1. PdAl (space group P213), W substituting for Pd, 1 in 16: DFT-HSE06 D(E) averaged from about 0.4 eV below to about 0.4 eV above E$_F$ 0.265 states/eV per atom
2. tetragonal calcium nickel indium antimonide (Ca$_2$Ni$_4$InSb$_3$) (space group #115): DFT (LDA) D(E) averaged from about 0.4 eV below to about 0.4 eV above E$_F$ 0.574 states/eV per atom
3. triclinic TaWS$_3$Te (space group #1), neutral antisite W on the Ta sublattice (WTa) (6-fold site), 24-atom simulation cell: rVV10 D(E) averaged from about 0.4 eV below to about 0.4 eV above E$_F$ 0.398 states/eV per atom
4. monoclinic In$_4$HgSeTe$_2$ (space group #10): DFT-r2SCAN D(E) averaged from about 0.4 eV below to about 0.4 eV above E$_F$ 0.352 states/eV per atom
5. orthorhombic intermetallic Ba$_4$Au$_3$Al (space group #25), neutral O interstitial defect ($\mathrm{O_{i}}$), 32-atom simulation cell: DFT-HSE06 D(E) averaged from about 0.4 eV below to about 0.4 eV above E$_F$ 0.606 states/eV per atom
6. Ag1 Mn3 N1 (space group P-4m2): BEEF-vdW D(E) averaged from about 0.4 eV below to about 0.4 eV above E$_F$ 0.833 states/eV per atom, maximum site-projected spin moment 3.414 Bohr magnetons [experimental value: Ag1 Mn3 N1 (Pm-3m): ordered moment 3.1 μB (for Mn)]
7. monoclinic niobium titanium oxide (NbTi$_3$O$_8$) (space group #8): DFT-r2SCAN D(E) averaged from about 0.4 eV below to about 0.4 eV above E$_F$ 0.526 states/eV per atom
8. HfZr2PtTe8 (space group P3m1), Bi substituting for Te (site 3 of 8), 1 in 32: r2SCAN+D3(BJ)+SOC (remark: doubtful) D(E) averaged from about 0.4 eV below to about 0.4 eV above E$_F$ 0.263 states/eV per atom
9. tetragonal intermetallic BaSr$_3$CaZn (space group #139): r2SCAN+SOC D(E) averaged from about 0.4 eV below to about 0.4 eV above E$_F$ 1.062 states/eV per atom, mixing energy relative to Ba$_4$CaZn and Sr$_4$CaZn in the P4/mmm structure -8.351 meV per atom
10. tetragonal intermetallic Sr$_4$Zn (space group #139): MS1 D(E) averaged from about 0.4 eV below to about 0.4 eV above E$_F$ 1.028 states/eV per atom
11. orthorhombic intermetallic CaIn$_2$SnBi$_2$ (space group #26): DFT-r2SCAN D(E) averaged from about 0.4 eV below to about 0.4 eV above E$_F$ 0.423 states/eV per atom
12. ScPt7 (space group Fm-3m): rev-vdW-DF2 D(E) averaged from about 0.4 eV below to about 0.4 eV above E$_F$ 0.961 states/eV per atom
13. tetragonal strontium zinc germanide (SrZn$_4$Ge$_3$) (space group #123): DFT-PBEsol D(E) averaged from about 0.4 eV below to about 0.4 eV above E$_F$ 0.227 states/eV per atom
14. monoclinic intermetallic Ga$_5$Al$_7$ (space group #12): HSE03 D(E) averaged from about 0.4 eV below to about 0.4 eV above E$_F$ 0.363 states/eV per atom
15. ZrNb3N4 (space group P-6m2), neutral Nb vacancy (site 1 of 2), 32-atom cell: DFT-HSE06 D(E) averaged from about 0.4 eV below to about 0.4 eV above E$_F$ 0.224 states/eV per atom
16. InGa5S8 (space group P2/m): BEEF-vdW D(E) averaged from about 0.4 eV below to about 0.4 eV above E$_F$ 0.213 states/eV per atom, mixing energy relative to In$_3$S$_4$ and Ga$_3$S$_4$ in the R$\bar{3}$m structure 11.40 meV per atom
17. monoclinic Y$_4$PtSe$_2$S (space group #10), La-on-Y substitution (LaY) (next to 2 Pt, 1 S and 3 Se), 1/16 substitution: DFT-HSE06 D(E) averaged from about 0.4 eV below to about 0.4 eV above E$_F$ 0.429 states/eV per atom
18. hexagonal titanium tantalum aluminum carbide (Ti$_6$TaAlC$_4$) (space group #187), neutral vacancy on the C sublattice (VC) (site 2 of 2), 48-atom simulation cell: vdW-DF-C09 D(E) averaged from about 0.4 eV below to about 0.4 eV above E$_F$ 0.519 states/eV per atom
19. Cr3Si-type triniobium aluminide, Ag-on-Nb substitution (AgNb), 1/24 substitution: DFT-PBEsol D(E) averaged from about 0.4 eV below to about 0.4 eV above E$_F$ 1.047 states/eV per atom
20. Ti2CoZn (space group P4/mmm): DFT-PBEsol D(E) averaged from about 0.4 eV below to about 0.4 eV above E$_F$ 1.049 states/eV per atom
21. cubic intermetallic La$_4$Sn$_3$ (space group #220), Sb-on-Sn substitution (SbSn), 1/12 substitution: PBEsol+D3(BJ) D(E) averaged from about 0.4 eV below to about 0.4 eV above E$_F$ 0.742 states/eV per atom
22. monoclinic Hf$_{15}$Te$_{11}$Br (space group #8): r2SCAN+rVV10 D(E) averaged from about 0.4 eV below to about 0.4 eV above E$_F$ 0.518 states/eV per atom
23. orthorhombic intermetallic Rh$_5$Sn$_3$ (space group #65): DFT-PBEsol D(E) averaged from about 0.4 eV below to about 0.4 eV above E$_F$ 0.542 states/eV per atom
24. tetragonal europium rhodium silicide (EuRhSi$_3$) (space group #107), neutral vacancy on the Eu sublattice (VEu), 25-atom simulation cell: HSE12 D(E) averaged from about 0.4 eV below to about 0.4 eV above E$_F$ 0.345 states/eV per atom, spin polarisation near the Fermi level 2.73 %, total spin magnetic moment of the cell 27.64 Bohr magnetons, maximum site-projected spin moment 6.880 Bohr magnetons